Relaxed structures from a DFT study of these cases:
- solid In(iPr-guan)2Cl; molecular crystal, hypothetical packing copied from the Al analogue
- gaseous In(iPr-guan)2Cl; hypothetical packing copied from the Al analogue

They can include metastable forms, forms that only their symmetry keeps from distorting, and reference structures, such as a clean host or a free molecule. Many lattices were held, and may come from another functional.

The crystal (InC18H40N6Cl), relaxed in rev-vdW-DF2 with the lattice free:
{"group": "P2_1/c", "cell": {"a": 13.402, "b": 9.834, "c": 18.662, "beta": 101.03}, "sites": [["C", "4e", 0.0102, 0.6843, 0.9523], ["C", "4e", 0.0304, 0.5584, 0.2387], ["C", "4e", 0.0311, 0.0463, 0.3388], ["C", "4e", 0.0743, 0.1852, 0.3664], ["C", "4e", 0.1284, 0.013, 0.1012], ["C", "4e", 0.16, 0.6193, 0.9002], ["C", "4e", 0.1767, 0.6512, 0.0331], ["C", "4e", 0.2176, 0.1084, 0.1287], ["C", "4e", 0.232, 0.5921, 0.399], ["C", "4e", 0.2779, 0.1034, 0.6805], ["C", "4e", 0.2995, 0.7133, 0.4287], ["C", "4e", 0.3138, 0.0633, 0.1017], ["C", "4e", 0.3146, 0.1819, 0.2484], ["C", "4e", 0.3517, 0.1848, 0.4367], ["C", "4e", 0.4055, 0.6966, 0.4108], ["C", "4e", 0.4138, 0.1869, 0.3757], ["C", "4e", 0.4533, 0.1549, 0.7404], ["C", "4e", 0.4826, 0.6194, 0.0987], ["Cl", "4e", 0.2815, 0.746, 0.7148], ["H", "4e", 0.0065, 0.7204, 0.4831], ["H", "4e", 0.0125, 0.2403, 0.8654], ["H", "4e", 0.0188, 0.0966, 0.2246], ["H", "4e", 0.0209, 0.5127, 0.1254], ["H", "4e", 0.0222, 0.2039, 0.6054], ["H", "4e", 0.037, 0.1079, 0.526], ["H", "4e", 0.0587, 0.0483, 0.1184], ["H", "4e", 0.061, 0.0413, 0.7593], ["H", "4e", 0.0939, 0.63, 0.2403], ["H", "4e", 0.1136, 0.0076, 0.041], ["H", "4e", 0.118, 0.178, 0.4227], ["H", "4e", 0.1251, 0.2238, 0.3309], ["H", "4e", 0.1351, 0.6028, 0.0719], ["H", "4e", 0.1455, 0.5902, 0.6231], ["H", "4e", 0.1556, 0.6001, 0.4126], ["H", "4e", 0.1931, 0.7432, 0.5515], ["H", "4e", 0.196, 0.2099, 0.1049], ["H", "4e", 0.1989, 0.1271, 0.6843], ["H", "4e", 0.2234, 0.5873, 0.3392], ["H", "4e", 0.2488, 0.5968, 0.0352], ["H", "4e", 0.2664, 0.0042, 0.922], ["H", "4e", 0.2796, 0.2398, 0.4199], ["H", "4e", 0.2866, 0.1091, 0.6227], ["H", "4e", 0.2943, 0.5016, 0.1995], ["H", "4e", 0.3, 0.0617, 0.0415], ["H", "4e", 0.3084, 0.7139, 0.489], ["H", "4e", 0.3345, 0.079, 0.45], ["H", "4e", 0.3366, 0.5396, 0.6221], ["H", "4e", 0.3775, 0.1334, 0.1208], ["H", "4e", 0.3943, 0.2337, 0.4864], ["H", "4e", 0.4002, 0.6846, 0.3514], ["H", "4e", 0.4258, 0.2053, 0.8628], ["H", "4e", 0.4363, 0.6222, 0.1415], ["H", "4e", 0.44, 0.6707, 0.0499], ["H", "4e", 0.4434, 0.6059, 0.4383], ["H", "4e", 0.4531, 0.7139, 0.9288], ["H", "4e", 0.4682, 0.0644, 0.7761], ["H", "4e", 0.475, 0.1289, 0.6879], ["H", "4e", 0.4932, 0.5121, 0.0843], ["H", "4e", 0.4981, 0.7388, 0.7351], ["In", "4e", 0.2494, 0.5537, 0.7905], ["N", "4e", 0.1116, 0.555, 0.8396], ["N", "4e", 0.1157, 0.6422, 0.9599], ["N", "4e", 0.234, 0.1144, 0.2089], ["N", "4e", 0.2565, 0.6566, 0.8983], ["N", "4e", 0.3466, 0.1948, 0.7272], ["N", "4e", 0.3587, 0.1178, 0.3103]]}

A free molecule (18 C, 1 Cl, 40 H, 1 In and 6 N atoms), relaxed in rev-vdW-DF2:
66
pbc="F F F"
H -0.206 -2.627 -3.394
H -1.807 -2.827 -4.182
H -1.095 -4.167 -3.239
H -3.521 -2.725 -0.85
H -2.886 -4.315 -1.38
H -3.751 -3.262 -2.536
H 2.139 0.221 3.72
H 2.588 1.855 4.314
H 3.846 0.743 3.703
H 3.659 3.377 2.52
H 3.31 2.989 0.814
H 4.633 2.14 1.675
H -3.364 -0.662 -3.14
H -3.142 0.6 -4.378
H -3.09 1.031 -2.643
H 0.541 1.118 -3.769
H -0.744 2.104 -3.007
H -0.859 1.66 -4.732
H -3.497 -2.376 1.396
H -2.414 -1.456 2.462
H -2.475 -3.236 2.582
H 0.788 -2.663 0.791
H 0.038 -3.374 2.247
H 0.177 -1.595 2.085
H 2.499 -1.428 -0.237
H 3.544 -1.085 -1.643
H 1.773 -0.833 -1.756
H 3.261 2.67 -1.436
H 4.018 1.316 -2.322
H 2.27 1.636 -2.486
H -0.448 3.868 3.773
H -0.649 3.623 2.012
H 0.982 3.626 2.738
H -1.695 0.318 3.574
H -2.259 1.634 2.501
H -2.03 1.936 4.244
H -1.054 -0.729 -4.128
H -1.501 -3.415 0.275
H 3.67 0.715 0.091
H 0.4 1.543 4.018
Cl -2.063 2.568 -0.348
N -1.814 -2.603 -2.058
N 2.651 1.561 2.199
N -0.827 -0.412 -2.042
N -1.442 -1.34 -0.067
N 1.609 1.133 0.095
N 0.316 1.048 1.955
C -1.204 -3.069 -3.285
C -3.051 -3.264 -1.679
C 2.804 1.077 3.555
C 3.616 2.56 1.775
C -2.815 0.262 -3.381
C -0.543 1.305 -3.739
C -2.51 -2.387 1.882
C -0.012 -2.533 1.537
C 2.65 -0.751 -1.092
C 3.114 1.635 -1.78
C -0.065 3.322 2.896
C -1.628 1.398 3.373
C -1.298 0.031 -3.362
C -1.383 -2.479 0.851
C 2.816 0.696 -0.609
C -0.179 1.808 3.112
C -1.37 -1.467 -1.405
C 1.54 1.255 1.434
In -0.562 0.7 -0.095

A free molecule (18 C, 1 Cl, 40 H, 1 In and 6 N atoms), relaxed in rev-vdW-DF2:
66
pbc="F F F"
H -3.48 -2.792 -0.793
H -2.831 -4.351 -1.393
H -3.764 -3.287 -2.484
H -0.271 -2.546 -3.461
H -1.899 -2.755 -4.191
H -1.124 -4.108 -3.32
H 4.631 2.236 1.562
H 3.651 3.42 2.473
H 3.251 3.062 0.772
H 3.963 0.773 3.586
H 2.276 0.19 3.649
H 2.689 1.826 4.266
H -3.454 -0.677 -3.045
H -3.31 0.628 -4.249
H -3.212 1.008 -2.504
H 0.374 1.237 -3.745
H -0.913 2.162 -2.915
H -1.072 1.764 -4.647
H -3.377 -2.512 1.457
H -2.278 -1.593 2.507
H -2.287 -3.377 2.578
H 0.214 -3.437 2.144
H 0.299 -1.651 2.03
H 0.887 -2.665 0.682
H 2.53 -1.35 -0.361
H 3.514 -0.943 -1.794
H 1.735 -0.739 -1.839
H 3.136 2.796 -1.48
H 3.897 1.486 -2.427
H 2.136 1.761 -2.52
H -0.413 3.745 3.9
H -0.664 3.547 2.14
H 0.989 3.574 2.814
H -1.925 1.758 4.365
H -1.572 0.171 3.633
H -2.206 1.504 2.622
H -1.177 -0.646 -4.109
H -1.399 -3.464 0.231
H 3.653 0.816 -0.019
H 0.504 1.437 4.045
Cl -2.139 2.514 -0.201
N -1.825 -2.596 -2.062
N 2.689 1.581 2.143
N -0.89 -0.383 -2.022
N -1.407 -1.38 -0.052
N 1.582 1.173 0.069
N 0.363 1.002 1.972
C -3.031 -3.297 -1.656
C -1.255 -3.012 -3.327
C 3.606 2.621 1.71
C 2.905 1.073 3.482
C -2.94 0.27 -3.275
C -0.714 1.39 -3.676
C -2.371 -2.51 1.904
C 0.114 -2.578 1.462
C 2.632 -0.649 -1.204
C 3.005 1.766 -1.845
C -0.044 3.236 2.995
C -1.54 1.258 3.464
C -1.418 0.084 -3.312
C -1.283 -2.543 0.829
C 2.775 0.789 -0.689
C -0.112 1.713 3.168
C -1.382 -1.468 -1.396
C 1.56 1.26 1.412
In -0.58 0.681 -0.054
